DFT results

Within rev-vdW-DF2, atomic oxygen occupying a subsurface interstice of cobalt/silicon-terminated CoSi(100) (least strongly bound atom of the O adlayer (5.1 nm⁻², 4 per cell), lowest-energy site at a depth of up to 2.15 Å, other adatoms remaining on the surface) (remark: this method missed its lab check on pure metals) is found to have a ΔE relative to on-surface O of 1.49 eV.